MgNiGe₃ (space group Cmmm) by r2SCAN meta-GGA => unscreened Drude plasma energy 4.88 eV, smallest principal Drude plasma energy ħω_p 2.58 eV, lowest plasmon energy 16.26 eV, α_s (opaque sample) 39 %, daylight transmission at 10 nm thickness 21 %, hyperbolic bandwidth 0.00 eV
CH₂N₅Rb (space group Pnma) by r²SCAN+rVV10 => electron effective mass along a 6.0 m_0, electron effective mass along the b axis 11 m_0, effective mass of electrons along the crystallographic c axis 17 m_0
Pt2Ga2Bi (space group I4/mmm) by r2SCAN meta-GGA => mean Bader basin volume V_Bader of Pt 22.3 Å³, mean Bader basin volume V_Bader of Ga 12.6 Å³, mean Bader basin volume V_Bader of Bi 23.4 Å³
KRh2SbP (space group I4mm) by r2SCAN meta-GGA => N(E_F) with SOC 0.28 per eV per atom